Simulation summary

wurtzite gallium mononitride (P63mc), Rh_Ga, charge 0, spin 1, about C3v symmetry, nucleus: Ga with 4 N at 1.94 to 1.96 Å, 3.15 Å from the atom with the most spin, mean of 3 alike by DD-PBE0 on HSE06 geometries -> ⁶⁹Ga nuclear quadrupole coupling eQV_zz/h -3.20 MHz, N↑ − N↓ in the atom's Voronoi cell 0.001 electrons